First-principles data

| Formula | Space group | Case | measured | Method | Result |
|---|---|---|---|---|---|
| zinc-blende BeSe | F-43m | - | band gap = 4.3 eV (adamantine, 300 K) | DFT-HSE06 | calculated band-gap energy 3.55 eV |
| cubic K₂LuAuI₆ | No. 225 | - | - | DFT-PBEsol | ρ 5.006 g/cm3; average nearest-neighbor distance ⟨dNN⟩ 3.170 Å; a 11.71 Å; average Au-site bond length (6 nearest neighbors) 2.927 Å |
| orthorhombic SiGe | No. 38 | +2.4% biaxial strain in the (100) plane | - | GFN1-xTB (tight binding) | energy difference ΔE with respect to the unstrained lattice 11.77 meV/atom; half-trace of the in-plane stress tensor (compression negative) 3.264 GPa |
| trigonal GaAlPAs | No. 156 | +1% biaxial strain in the (0001) plane | - | DFT (LDA) | direction-averaged hole mass mh (harmonic mean) 0.203 m0; energy difference ΔE with respect to the unstrained lattice 2.394 meV/atom; half-trace of the in-plane stress tensor (compression negative) 1.824 GPa |